With r²SCAN+U, we obtain for Ba6UO8 (space group Fm-3m) an interband ε2 (3 eV) of 0.25 and an interband ε2 (5 eV) of 1.4. Calculations on Al₂MgSrGe₂ (space group P3̄m1, #164) with r2SCAN yield an interband ε2 (3 eV) of 15 and an interband ε2 (5 eV) of 7.4. With r2SCAN, we obtain for AlIrSr (space group P4/nmm, #129) an interband ε2 (0.5 eV) of 48, an interband ε2 (0.75 eV) of 32, an interband ε2 (1 eV) of 32, an interband ε2 (1.25 eV) of 34, an interband ε2 (1.5 eV) of 20 and an interband ε2 (2 eV) of 17. Calculations on AlBe₄Pd (space group F4̄3m, #216) with r2SCAN yield an interband ε2 (0.5 eV) of 0.00, an interband ε2 (0.75 eV) of 0.00, an interband ε2 (1 eV) of 1.3, an interband ε2 (1.25 eV) of 6.7, an interband ε2 (1.5 eV) of 7.4 and an interband ε2 (2 eV) of 9.8. Calculations on β-molybdenum diboride (space group R3̄m, #166) with r2SCAN yield an interband ε2 (0.5 eV) of 35, an interband ε2 (0.75 eV) of 27, an interband ε2 (1 eV) of 26, an interband ε2 (1.25 eV) of 26, an interband ε2 (1.5 eV) of 21 and an interband ε2 (2 eV) of 16. With r2SCAN, we obtain for Zn₃AgRh₂ (space group Cmmm, #65) an interband ε2 (3 eV) of 10 and an interband ε2 (5 eV) of 6.5. Calculations on Ni₁₈Bi₃AsS₁₆ (space group I4/mmm, #139) with r2SCAN yield an interband ε2 (3 eV) of 10 and an interband ε2 (5 eV) of 7.4. With r2SCAN, we obtain for SrGa5 (space group I4/mmm) an interband ε2 (0.5 eV) of 23, an interband ε2 (0.75 eV) of 25, an interband ε2 (1 eV) of 30, an interband ε2 (1.25 eV) of 37, an interband ε2 (1.5 eV) of 31 and an interband ε2 (2 eV) of 25. With r2SCAN, we obtain for AgCu₇ (space group Pmmm, #47) an interband ε2 (0.5 eV) of 16, an interband ε2 (0.75 eV) of 4.0, an interband ε2 (1 eV) of 1.6, an interband ε2 (1.25 eV) of 0.77, an interband ε2 (1.5 eV) of 0.48 and an interband ε2 (2 eV) of 6.9. Calculations on neodymium tetraboride (space group P4/mbm, #127) with r2SCAN yield an interband ε2 (0.5 eV) of 55, an interband ε2 (0.75 eV) of 49, an interband ε2 (1 eV) of 31, an interband ε2 (1.25 eV) of 16, an interband ε2 (1.5 eV) of 9.9 and an interband ε2 (2 eV) of 7.8. With r²SCAN+rVV10, we obtain for ZnLa₃N (space group P4/mbm, #127) an interband ε2 (3 eV) of 6.3 and an interband ε2 (5 eV) of 5.6. Calculations on PdRh₂Si₂ (space group P4/mbm, #127) with r2SCAN yield an interband ε2 (3 eV) of 8.8 and an interband ε2 (5 eV) of 9.0. With r2SCAN, we obtain for La2Au (space group C2/m) an interband ε2 (0.5 eV) of 96, an interband ε2 (0.75 eV) of 67, an interband ε2 (1 eV) of 46, an interband ε2 (1.25 eV) of 38, an interband ε2 (1.5 eV) of 33 and an interband ε2 (2 eV) of 19. With r2SCAN, we obtain for ordered Mg₀.₅Zn₂.₅Ag₂ (space group P4/mmm, #123) an interband ε2 (0.5 eV) of 86, an interband ε2 (0.75 eV) of 33, an interband ε2 (1 eV) of 17, an interband ε2 (1.25 eV) of 14, an interband ε2 (1.5 eV) of 15 and an interband ε2 (2 eV) of 16. Calculations on Ni5Al3 (space group Pbam) with r2SCAN yield an interband ε2 (3 eV) of 7.5 and an interband ε2 (5 eV) of 11. Calculations on Al₄RhLa (space group Cmcm, #63) with r2SCAN yield an interband ε2 (3 eV) of 14 and an interband ε2 (5 eV) of 8.1.